First-principles data

Compound, Symmetry, Method, Remark, Energy of mixing from CoN and FeN in the F-43m structure [meV/atom]
FeCoN2, P-4m2, RPA@r²SCAN, -, -27.73
FeCo3N4, P-43m, rSCAN, doubtful: it includes the strain energy of another functional's geometry, -13.00